orthorhombic La2WO6 [P212121]; DFT (r2SCAN); effective mass of holes in the a direction: 8.6 mₑ; m_h* (∥ b): 14 mₑ; effective mass of holes in the c direction: 18 mₑ